Simulation summary

## Ta2WMn intermetallic (P4/mmm)
revTPSS results
average DOS within approximately ±0.4 eV of the Fermi level: 0.569 states/eV per atom